Calculated properties

Formula  Symmetry  System  Theory  Remark  Electron effective mass [m_e]
triclinic C12H10Cl2ZnN2O4  P-1  in the unit cell of C12H10Cl2HgN2O4  DFT (r2SCAN)  -  5.49
triclinic C6H4F8N2O6  P-1  pressurized to 0.5 GPa  rVV10  doubtful  7.04
triclinic ZnAs2F12  P-1  pressurized to 6 GPa  rev-vdW-DF2  -  0.72
AuAs3O8  C2/m  -  MGGAC  -  0.61